Simulation summary

| Compound | Space group | Case | Theory | Remark | net magnetic moment μ [μ_B/atom] |
|---|---|---|---|---|---|
| CaCrF6 | Fm-3m | - | r2SCAN+SOC | - | 0.25 |
| trigonal MoRu<sub>6</sub>Co<sub>3</sub> | #156 | - | r2SCAN | - | 0.56 |
| SrOsF6 | R-3m | - | PBEsol | - | 0.25 |
| Co2NiSn | P4/mmm | - | GAM | - | 0.82 |
| monoclinic FePt<sub>2</sub>Mn<sub>6</sub> | #12 | using the FePt<sub>2</sub>Ni<sub>6</sub> cell parameters | r2SCAN | - | 2.40 |
| cubic Rb<sub>2</sub>RuI<sub>6</sub> | #225 | - | r2SCAN | - | 0.22 |
| tetragonal MnFe<sub>2</sub>Pt<sub>2</sub>Ni<sub>5</sub> | #99 | -2.4% [001] uniaxial strain | PBEsol | - | 1.21 |
| rhombohedral NiGaSi<sub>2</sub>O<sub>6</sub> | #146 | R3 site ordering, fraction of unlike pairs = 46% | PBEsol | - | 0.11 |
| tetragonal Co<sub>2</sub>FePtNi<sub>2</sub> | #99 | - | LDA | - | 1.27 |
| orthorhombic Pt<sub>3</sub>Ni<sub>3</sub>Mg<sub>2</sub> | #47 | using the Pt<sub>3</sub>Ni<sub>3</sub>Zn<sub>2</sub> cell parameters | PBEsol | - | 0.21 |
| V3GaO8 | Cm | spins alternating (010) planes | r2SCAN | - | 0.00 |
| tetragonal MnPt<sub>2</sub>Cd | #123 | - | HSE06 | - | 0.00 |
| triclinic Cu<sub>3</sub>As<sub>2</sub>O<sub>8</sub> | #2 | -1.5% [100] uniaxial strain | PBEsol | not the ground state | 0.18 |
| cubic Co<sub>2</sub>GaGe | #225 | +1.5% [111] uniaxial strain | PBEsol | - | 0.29 |
| trigonal HfMo<sub>2</sub>CrN<sub>4</sub> | #156 | - | LDA | - | 0.17 |
| tetragonal manganese selenogallate | #82 | +1% [001] uniaxial strain | N12 | - | 0.71 |